First-principles data

With r2SCAN+D3(BJ), we obtain for HfZrS3Te (Pm) an enthalpy of formation of -1.65 eV atom⁻¹. With rev-vdW-DF2, we obtain for a neutral sulfur vacancy defect in trigonal HfZrCS (P-3m1) (32-site supercell, all Δμ = 0 relative to the elemental phases) (remark: doubtful: it includes the strain energy of another functional's geometry) a defect formation enthalpy ΔHf of 4.72 eV. With PBEsol, we obtain for a neutral N interstitial in Hf5Cu3 (P4/mmm) (32-atom cell, Hf-rich) a defect formation enthalpy ΔHf of -2.54 eV. With LDA, we obtain for the hexagonal NiCu(10-10) surface (P6_3/mmc) (film thickness 6.4 Å) (remark: doubtful: it includes the strain energy of another functional's geometry) a surface energy per unit area of 2.61 J m-2. With r2SCAN+D4+SOC, we obtain for the orthorhombic MgCd2STe2(010) surface (Imm2) (film thickness 19.9 Å) a calculated lowest direct band-gap energy E_dir of 1.714 eV. Calculations on the (001) surface of NiTa2O6 (P42/mnm) (13.5 Å film) with r²SCAN yield an ionization potential (IP) of 6.99 eV. Calculations on cadmium at the chromium position in A15 Cr3Ge (1 out of 24) with PBEsol yield a density of states within about 0.4 eV of the Fermi energy of 0.808 states/eV per atom, a spin polarization P close to the Fermi level of 0.37 %, a total magnetic moment per cell of 0.781 μB and a maximum spin magnetic moment on a single atom of 0.416 μB. Calculations on NiAuSnBi (P3m1) with PBEsol yield a C13 of 77.74 GPa, a C33 of 156.1 GPa, a C44 of 38.68 GPa, a Poisson's ratio (Hill) of 0.354, a longitudinal wave velocity of the polycrystalline aggregate of 3.497 km/s and a transverse wave speed cT in a polycrystalline solid of 1.661 km/s.